Simulation summary

In-site-doped InGaZnO₄ (R3m, Ta/(Ta + In) = 4 at.%, N_Ta = 4.9×10²⁰ cm⁻³) (crystalline, Ga and Zn in distinct layers, ordered neutral dopants, lattice constants fixed at pristine r2SCAN values, SOC neglected) was studied in LAK on r2SCAN geometries (remark: the same calculation in HSE06 missed its lab check), where its rise of the absorption edge (undoped host with as many electrons in rigid bands) equals 1.119 eV, its optical effective mass (undoped host with as many electrons in rigid bands) equals 0.417 m_e and its unscreened plasma energy (undoped host with as many electrons in rigid bands) equals 1.80 eV.
Within TASK on r2SCAN geometries, CdTe (F-43m) with I on 6.25% of the Te sites (9.0×10²⁰ cm⁻³) (periodic array of neutral dopants, at the undoped r2SCAN+rVV10 lattice, no spin-orbit coupling) (remark: the same calculation in HSE06 missed its lab check) is found to have a rise of the absorption edge (undoped host with as many electrons in rigid bands) of 1.147 eV, an optical effective mass (undoped host with as many electrons in rigid bands) of 0.421 m_e and a unscreened plasma energy (undoped host with as many electrons in rigid bands) of 1.72 eV.
Within HSE06 on r2SCAN geometries, the F-43m ZnSe host with bromine incorporated at 3.12% of the selenium lattice positions (6.9×10²⁰ cm⁻³) (neutral dopants in a periodic supercell, undoped r2SCAN lattice parameters, without SOC) (remark: this method missed its lab check; the sampled k-points may miss some valleys) is found to have a rise of the absorption edge (undoped host with as many electrons in jellium) of 1.273 eV, an optical effective mass (undoped host with as many electrons in jellium) of 0.364 m_e and a unscreened plasma energy (undoped host with as many electrons in jellium) of 1.61 eV.
Within TASK on r2SCAN geometries, InSb (F-43m) with Si on 3.12% of the In sites (4.5×10²⁰ cm⁻³) (periodic array of neutral dopants, at the undoped r2SCAN+rVV10 lattice, no spin-orbit coupling) (remark: the same calculation in HSE06 missed its lab check; the sampled k-points may miss some valleys) is found to have a rise of the absorption edge (undoped host with as many electrons in jellium) of 1.076 eV, an optical effective mass (undoped host with as many electrons in jellium) of 0.191 m_e and a unscreened plasma energy (undoped host with as many electrons in jellium) of 1.80 eV.
Within TASK on r2SCAN geometries, scandium-doped P6₃mc ZnO with 1.39% substitution on the zinc sublattice (5.9×10²⁰ dopant atoms/cm³) (neutral dopants in a periodic supercell, undoped r2SCAN lattice parameters, without SOC) (remark: the same calculation in HSE06 missed its lab check) is found to have a rise of the absorption edge (undoped host with as many electrons in rigid bands) of 0.882 eV, an optical effective mass (undoped host with as many electrons in rigid bands) of 0.398 m_e and a unscreened plasma energy (undoped host with as many electrons in rigid bands) of 1.43 eV.
Within DFT-r2SCAN, Ga-site-doped InGaZnO₄ (R3m, W/(W + Ga) = 4 at.%, N_W = 4.9×10²⁰ cm⁻³) (Ga and Zn in separate layers, periodic neutral dopants, undoped r2SCAN lattice, site symmetry 3m, no SOC) (remark: the same calculation in HSE06 missed its lab check; another form is close in energy, and other methods may prefer it) is found to have a rise of the absorption edge (undoped host with as many electrons in rigid bands) of 0.794 eV, an optical effective mass (undoped host with as many electrons in rigid bands) of 0.354 m_e and a unscreened plasma energy (undoped host with as many electrons in rigid bands) of 1.38 eV.
MgZnO₂ (Pmc2₁) with 3.12% Al on the Mg site, 6.6×10²⁰ Al atoms/cm³ (ordered alloy, neutral dopants in a periodic supercell, undoped r2SCAN lattice parameters, without SOC) was studied in TASK on r2SCAN geometries (remark: the same calculation in HSE06 missed its lab check), where its rise of the absorption edge (undoped host with as many electrons in rigid bands) equals 0.695 eV, its optical effective mass (undoped host with as many electrons in rigid bands) equals 0.459 m_e and its unscreened plasma energy (undoped host with as many electrons in rigid bands) equals 1.41 eV.
silicon-doped P6₃mc InN with 1.39% substitution on the indium sublattice (4.5×10²⁰ dopant atoms/cm³) (neutral dopants in a periodic supercell, undoped r2SCAN lattice parameters, without SOC) was studied in TASK on r2SCAN geometries (remark: the same calculation in HSE06 missed its lab check), where its rise of the absorption edge (undoped host with as many electrons in rigid bands) equals 1.279 eV, its optical effective mass (undoped host with as many electrons in rigid bands) equals 0.308 m_e and its unscreened plasma energy (undoped host with as many electrons in rigid bands) equals 1.41 eV.
GaAlAs2 (P-4m2) with Zn on 3.12% of the Al sites (3.4×10²⁰ cm⁻³) (ordered alloy, periodic array of neutral dopants, at the undoped r2SCAN lattice, no spin-orbit coupling) was studied in LAK on r2SCAN geometries (remark: the same calculation in HSE06 missed its lab check), where its rise of the absorption edge (undoped host with as many holes in rigid bands) equals 0.153 eV, its optical effective mass (undoped host with as many holes in rigid bands) equals 0.483 m_e and its unscreened plasma energy (undoped host with as many holes in rigid bands) equals 0.988 eV.
ZnO (P63mc) with Y on 1.39% of the Zn sites (5.9×10²⁰ cm⁻³) (periodic array of neutral dopants, at the undoped r2SCAN lattice, no spin-orbit coupling) was studied in LAK on r2SCAN geometries (remark: the same calculation in HSE06 missed its lab check), where its rise of the absorption edge (undoped host with as many electrons in rigid bands) equals 0.923 eV, its optical effective mass (undoped host with as many electrons in rigid bands) equals 0.398 m_e and its unscreened plasma energy (undoped host with as many electrons in rigid bands) equals 1.43 eV.
Zn₂SnO₄ (P₄₁₂₂) doped with Mo on 3.12% of the Zn sites (7.7×10²⁰ cm⁻³) (periodic neutral impurity centers, 6 O in the first coordination shell, pristine r2SCAN lattice vectors, non-SOC calculation) was studied in DFT-r2SCAN (remark: the same calculation in HSE06 missed its lab check), where its rise of the absorption edge (undoped host with as many electrons in rigid bands) equals 0.963 eV, its optical effective mass (undoped host with as many electrons in rigid bands) equals 0.399 m_e and its unscreened plasma energy (undoped host with as many electrons in rigid bands) equals 1.63 eV.
Within DFT-r2SCAN, Be-doped Ge (Fd-3m, 3.12 at.% substitutional Be, 1.4×10²¹ cm⁻³) (periodically doped with neutral impurities, r2SCAN cell parameters from before doping, excluding SOC, CB edge read at the L point) (remark: the same calculation in HSE06 missed its lab check) is found to have a rise of the absorption edge (undoped host with as many holes in rigid bands) of 1.310 eV, an optical effective mass (undoped host with as many holes in rigid bands) of 0.359 m_e and a unscreened plasma energy (undoped host with as many holes in rigid bands) of 3.24 eV.
the F-43m ZnSe host with arsenic incorporated at 3.12% of the selenium lattice positions (6.9×10²⁰ cm⁻³) (neutral dopants in a periodic supercell, undoped r2SCAN lattice parameters, without SOC) was studied in DFT-r2SCAN (remark: the same calculation in HSE06 missed its lab check), where its rise of the absorption edge (undoped host with as many holes in rigid bands) equals 0.272 eV, its optical effective mass (undoped host with as many holes in rigid bands) equals 0.695 m_e and its unscreened plasma energy (undoped host with as many holes in rigid bands) equals 1.17 eV.
Within HSE06 on r2SCAN geometries, CdTe (F-43m) with Br on 3.12% of the Te sites (4.5×10²⁰ cm⁻³) (periodic array of neutral dopants, at the undoped r2SCAN+rVV10 lattice, no spin-orbit coupling) (remark: this method missed its lab check) is found to have a rise of the absorption edge (undoped host with as many electrons in rigid bands) of 1.142 eV, an optical effective mass (undoped host with as many electrons in rigid bands) of 0.342 m_e and a unscreened plasma energy (undoped host with as many electrons in rigid bands) of 1.35 eV.
the F-43m GaSb host with cadmium incorporated at 3.12% of the gallium lattice positions (5.5×10²⁰ cm⁻³) (ordered doping with neutral centers, lattice parameters constrained to undoped r2SCAN+rVV10 values, excluding spin-orbit coupling) was studied in LAK on r2SCAN geometries (remark: the same calculation in HSE06 missed its lab check), where its rise of the absorption edge equals 0.417 eV, its optical effective mass of the holes equals 0.330 m_e and its unscreened plasma energy equals 1.52 eV.
Within HSE06 on r2SCAN geometries, the F-43m ZnSe host with chlorine incorporated at 3.12% of the selenium lattice positions (6.9×10²⁰ cm⁻³) (neutral dopants in a periodic supercell, undoped r2SCAN lattice parameters, without SOC) (remark: this method missed its lab check; the sampled k-points may miss some valleys) is found to have a rise of the absorption edge (undoped host with as many electrons in jellium) of 1.273 eV, an optical effective mass (undoped host with as many electrons in jellium) of 0.364 m_e and a unscreened plasma energy (undoped host with as many electrons in jellium) of 1.61 eV.
ZnSe (F-43m) with P on 3.12% of the Se sites (6.9×10²⁰ cm⁻³) (periodic array of neutral dopants, at the undoped r2SCAN lattice, no spin-orbit coupling) was studied in LAK on r2SCAN geometries (remark: the same calculation in HSE06 missed its lab check), where its rise of the absorption edge (undoped host with as many holes in rigid bands) equals 0.270 eV, its optical effective mass (undoped host with as many holes in rigid bands) equals 0.718 m_e and its unscreened plasma energy (undoped host with as many holes in rigid bands) equals 1.15 eV.
ZnSe (space group F-43m) doped with Li to 1.4×10²¹ cm⁻³ (6.25% substitution of Zn) (neutral dopants in a periodic supercell, undoped r2SCAN lattice parameters, without SOC) was studied in HSE06 on r2SCAN geometries (remark: this method missed its lab check), where its rise of the absorption edge (undoped host with as many holes in rigid bands) equals 0.441 eV, its optical effective mass (undoped host with as many holes in rigid bands) equals 0.693 m_e and its unscreened plasma energy (undoped host with as many holes in rigid bands) equals 1.65 eV.
the F-43m CdTe host with arsenic incorporated at 3.12% of the tellurium lattice positions (4.5×10²⁰ cm⁻³) (ordered doping with neutral centers, lattice parameters constrained to undoped r2SCAN+rVV10 values, excluding spin-orbit coupling) was studied in TASK on r2SCAN geometries (remark: the same calculation in HSE06 missed its lab check), where its rise of the absorption edge equals 0.160 eV, its optical effective mass of the holes equals 0.634 m_e and its unscreened plasma energy equals 0.991 eV.
β-Ga₂O₃:I (C2/m) with [I] = 3.2×10²¹ cm⁻³ (5.56% of the O sites) (neutral dopant array, 3 Ga nearest neighbours (1 tetrahedral), unrelaxed cell (undoped r2SCAN lattice), SOC off) was studied in TASK on r2SCAN geometries (remark: the same calculation in HSE06 missed its lab check), where its rise of the absorption edge (undoped host with as many electrons in rigid bands) equals 1.821 eV, its optical effective mass (undoped host with as many electrons in rigid bands) equals 0.597 m_e and its unscreened plasma energy (undoped host with as many electrons in rigid bands) equals 2.71 eV.
heavily Se-doped In₂O₃ (Ia-3) with 3.12% substitution on the In sublattice (9.5×10²⁰ cm⁻³) (ordered neutral dopants, site CN = 6 (O neighbors), undoped-host lattice (r2SCAN), site sym. 1, w/o SOC) was studied in LAK on r2SCAN geometries (remark: the same calculation in HSE06 missed its lab check; another form is close in energy, and other methods may prefer it), where its rise of the absorption edge (undoped host with as many electrons in rigid bands) equals 1.184 eV, its optical effective mass (undoped host with as many electrons in rigid bands) equals 0.392 m_e and its unscreened plasma energy (undoped host with as many electrons in rigid bands) equals 1.83 eV.
Within HSE06 on r2SCAN geometries, the F-43m CdTe host with chlorine incorporated at 3.12% of the tellurium lattice positions (4.5×10²⁰ cm⁻³) (ordered doping with neutral centers, lattice parameters constrained to undoped r2SCAN+rVV10 values, excluding spin-orbit coupling) (remark: this method missed its lab check) is found to have a rise of the absorption edge (undoped host with as many electrons in rigid bands) of 1.142 eV, an optical effective mass (undoped host with as many electrons in rigid bands) of 0.342 m_e and a unscreened plasma energy (undoped host with as many electrons in rigid bands) of 1.35 eV.
ZnO (P63mc) with As on 6.25% of the Zn sites (2.6×10²¹ cm⁻³) (periodic array of neutral dopants, at the undoped r2SCAN lattice, site symmetry m, no spin-orbit coupling) was studied in HSE06 on r2SCAN geometries (remark: this method missed its lab check), where its rise of the absorption edge (undoped host with as many electrons in rigid bands) equals 1.999 eV, its optical effective mass (undoped host with as many electrons in rigid bands) equals 0.550 m_e and its unscreened plasma energy (undoped host with as many electrons in rigid bands) equals 2.57 eV.
Within LAK on r2SCAN geometries, wurtzite CdSe (P6₃mc) in which Br replaces 6.25% of the Se atoms, a dopant density of 1.1×10²¹ cm⁻³ (ordered doping with neutral centers, lattice parameters constrained to undoped r2SCAN+rVV10 values, excluding spin-orbit coupling) (remark: the same calculation in HSE06 missed its lab check) is found to have a rise of the absorption edge (undoped host with as many electrons in rigid bands) of 1.501 eV, an optical effective mass (undoped host with as many electrons in rigid bands) of 0.471 m_e and a unscreened plasma energy (undoped host with as many electrons in rigid bands) of 1.79 eV.
germanium-doped P6₃mc InN with 2.78% substitution on the indium sublattice (8.9×10²⁰ dopant atoms/cm³) (neutral dopants in a periodic supercell, undoped r2SCAN lattice parameters, without SOC) was studied in DFT-r2SCAN (remark: the same calculation in HSE06 missed its lab check), where its rise of the absorption edge (undoped host with as many electrons in jellium) equals 1.728 eV, its optical effective mass (undoped host with as many electrons in jellium) equals 0.427 m_e and its unscreened plasma energy (undoped host with as many electrons in jellium) equals 1.70 eV.
the F-43m GaSb host with sulfur incorporated at 1.56% of the antimony lattice positions (2.7×10²⁰ cm⁻³) (ordered doping with neutral centers, lattice parameters constrained to undoped r2SCAN+rVV10 values, excluding spin-orbit coupling) was studied in LAK on r2SCAN geometries (remark: the same calculation in HSE06 missed its lab check), where its rise of the absorption edge (undoped host with as many electrons in rigid bands) equals 0.387 eV, its optical effective mass (undoped host with as many electrons in rigid bands) equals 0.162 m_e and its unscreened plasma energy (undoped host with as many electrons in rigid bands) equals 1.53 eV.